Crystal & Symmetry & System & Functional & Result \\
\hline
TiCo6Ge6 & P6/mmm & under uniaxial strain of -0.75% in the [0001] direction & r2SCAN meta-GGA & DOS near E_F (about ±0.4 eV) 0.613 states/eV per atom; strain energy E_s 0.732 meV per atom; uniaxial stress (tension positive) -2.687 GPa \\
Ca3Mn2N4 & C2/m & FM spin arrangement & SOGGA & DOS near E_F (about ±0.4 eV) 0.519 states/eV per atom; spin polarization around the Fermi energy 0.90 %; maximum atom-resolved spin moment 0.466 μ_B \\